Computed values

Formula & Symmetry & Functional & Result \\
\hline
Li$_4$NbCu$_3$O$_8$ & No. 12 & SevenNet-l3i5 (machine-learned potential) & volume 9.9 Å³ per atom \\
YGa3N4 & Cmmm & r2SCAN meta-GGA & density of states at the Fermi level 0.009 states/eV per atom \\
Pt$_2$MnGa & No. 225 & r2SCAN meta-GGA & density of states within about 0.2 eV of the Fermi level 0.451 states/eV per atom; mean Fermi velocity 7.494 10⁵ m/s; spin polarisation near the Fermi level -17.73 %; largest spin moment on one atom 4.038 μB \\
V$_9$FeO$_{15}$F$_5$ & No. 38 & PBE+U & volume 11.0 Å³ per atom \\